Crystal; Space group; System; Method; Work function [eV]
tetragonal CrBr2 (chromium(II) bromide); P4_2/mnm; (001) surface, film 9.4 angstroms in thickness; GGA-PBEsol; 4.7